Calculated properties

## Mg3Hf2TiIr3Ga3 (space group Imm2)
MACE-MPA-0+D3(BJ) (machine-learned potential) results
transverse elastic wave velocity in the polycrystal: 2.119 km/s
ΘD (elastic): 285.1 K

## tetragonal B2 N1 P1 (space group P-4m2)
GFN1-xTB (tight binding) results
transverse elastic wave velocity in the polycrystal: 7.793 km/s
ΘD (elastic): 1241 K

## trigonal Al3 As2 In3 P4 (space group P3m1)
DFT (PBEsol) results
transverse elastic wave velocity in the polycrystal: 2.958 km/s
ΘD (elastic): 341.9 K

## cubic Nb3 Rh1 (space group Fm-3m)
r2SCAN meta-GGA results
transverse elastic wave velocity in the polycrystal: 2.978 km/s
ΘD (elastic): 388.7 K

## orthorhombic Co1 Nb2 Ni5 (space group C222)
MACE-MPA-0 (machine-learned potential) results
transverse elastic wave velocity in the polycrystal: 3.432 km/s
ΘD (elastic): 491.6 K

## orthorhombic Cd2 Hg1 Te4 Zn1 (space group Pmm2)
Stillinger-Weber (force field) results
transverse elastic wave velocity in the polycrystal: 1.700 km/s
ΘD (elastic): 177.8 K

## monoclinic Mg6 S4 Se1 Te1 (space group Cm)
DFT (PBEsol) results
transverse elastic wave velocity in the polycrystal: 2.413 km/s
ΘD (elastic): 278.0 K

## cubic Ni1 P4 Pd3 Ru4 (space group P-43m)
SevenNet-0 (machine-learned potential) results
transverse elastic wave velocity in the polycrystal: 2.209 km/s
ΘD (elastic): 306.2 K

## monoclinic Ba1 Br4 I4 Sr3 (space group Pm)
PET-OMat-S (machine-learned potential) results
transverse elastic wave velocity in the polycrystal: 1.488 km/s
ΘD (elastic): 150.8 K

## orthorhombic Al1 Cu1 Pt1 Rh1 (space group Pmmm)
DFT (PBEsol) results
transverse elastic wave velocity in the polycrystal: 2.504 km/s
ΘD (elastic): 354.5 K

## AgAlGeSeS3 (space group P1)
MACE-MPA-0 (machine-learned potential) results
transverse elastic wave velocity in the polycrystal: 2.067 km/s
ΘD (elastic): 239.4 K

## monoclinic Al1 Hf1 Mg1 N4 Sc1 (space group P2/m)
PET-OMAD-S (machine-learned potential) results
transverse elastic wave velocity in the polycrystal: 4.731 km/s
ΘD (elastic): 715.6 K

## rhombohedral C4 Cd3 N8 Zn1 (space group R-3m)
DFT (PBEsol) results
transverse elastic wave velocity in the polycrystal: 2.337 km/s
ΘD (elastic): 339.4 K

## monoclinic In1 S6 Sc3 Tl2 (space group C2/m)
DFT (PBEsol) results
transverse elastic wave velocity in the polycrystal: 2.471 km/s
ΘD (elastic): 291.6 K

## cubic Mg1 S1 (space group F-43m)
r2SCAN meta-GGA results
transverse elastic wave velocity in the polycrystal: 3.228 km/s
ΘD (elastic): 381.8 K

## orthorhombic Cu2 Pd3 Pt3 (space group Immm)
EAM (force field) results
transverse elastic wave velocity in the polycrystal: 1.987 km/s
ΘD (elastic): 277.5 K

## tetragonal Ba1 Eu4 Na1 (space group P4/mmm)
DFT (PBEsol) results
transverse elastic wave velocity in the polycrystal: 1.259 km/s
ΘD (elastic): 120.5 K

## hexagonal Al1 As3 In2 (space group P6322)
PET-OMAD-S (machine-learned potential) results
transverse elastic wave velocity in the polycrystal: 1.575 km/s
ΘD (elastic): 190.7 K

## monoclinic Ca4 Pb1 Sn1 Te6 (space group C2/m)
DFT-LDA results
transverse elastic wave velocity in the polycrystal: 2.210 km/s
ΘD (elastic): 233.0 K

## CsRbHfCl6 (space group F-43m)
SG4 results
transverse elastic wave velocity in the polycrystal: 1.196 km/s
ΘD (elastic): 125.8 K

## monoclinic Nb1 Pt3 Ru6 Ta2 (space group C2/m)
MACE-MPA-0 (machine-learned potential) results
transverse elastic wave velocity in the polycrystal: 3.178 km/s
ΘD (elastic): 425.7 K

## trigonal Mg1 O6 S2 Zn7 (space group P3m1)
DFT (PBEsol) results
transverse elastic wave velocity in the polycrystal: 2.687 km/s
ΘD (elastic): 378.8 K

## Ca4PI5 (space group C2/m)
r2SCAN meta-GGA results
transverse elastic wave velocity in the polycrystal: 1.893 km/s
ΘD (elastic): 188.7 K

## monoclinic I3 K1 Rb1 Tl1 (space group C2/c)
PET-MAD-S 1.6 (machine-learned potential) results
transverse elastic wave velocity in the polycrystal: 1.189 km/s
ΘD (elastic): 110.0 K

## monoclinic Ga1 Na1 S1 Te1 (space group Cc)
r2SCAN meta-GGA results
transverse elastic wave velocity in the polycrystal: 1.783 km/s
ΘD (elastic): 196.5 K

## orthorhombic Ag2 Ta1 (space group Cmcm)
HSE06 hybrid DFT results
transverse elastic wave velocity in the polycrystal: 1.855 km/s
ΘD (elastic): 240.1 K

## rhombohedral Ba1 Si6 Sr2 (space group R-3)
PET-OMAD-S (machine-learned potential) results
transverse elastic wave velocity in the polycrystal: 2.917 km/s
ΘD (elastic): 337.4 K

## orthorhombic O8 Si1 Sn3 (space group Immm)
DFT (PBEsol) results
transverse elastic wave velocity in the polycrystal: 3.764 km/s
ΘD (elastic): 562.4 K

## hexagonal Fe6 Ge2 Si1 (space group P-62m)
r2SCAN meta-GGA results
transverse elastic wave velocity in the polycrystal: 2.938 km/s
ΘD (elastic): 426.7 K

## HfSi2GeO8 (space group Cmmm)
DFT (PBEsol) results
transverse elastic wave velocity in the polycrystal: 4.730 km/s
ΘD (elastic): 741.8 K

## rhombohedral Pd1 Pt2 Se3 Te3 (space group R3)
MACE-MPA-0 (machine-learned potential) results
transverse elastic wave velocity in the polycrystal: 1.631 km/s
ΘD (elastic): 189.6 K

## BaAlSiN3 (space group P21)
DFT (PBEsol) results
transverse elastic wave velocity in the polycrystal: 4.498 km/s
ΘD (elastic): 636.9 K